Crystal & Space group & Case & Functional & Integrated spin magnetization in the atom's Voronoi volume [electrons] \\
\hline
diamond cubic elemental silicon & - & $\mathrm{C_{i}}$–$\mathrm{S_{Si}}$, charge +1, spin 1/2, about Cs symmetry, nucleus: Si with 1 S at 2.26 Å and 3 Si at 2.32 to 2.38 Å, 3.25 Å from the atom with the most spin, mean of 2 alike & DD-PBE0 on HSE06 geometries & 0.028 \\
4H-carborundum & P6$_3$mc & $\mathrm{V_{Si}}$, 4H polytype, charge -1, spin 3/2, on the hexagonal site of Si, about C3v symmetry, nucleus: Si with 4 C at 1.89 Å, 4.66 Å from the atom with the most spin, mean of 3 alike & PBEsol on HSE06 geometries & 0.005 \\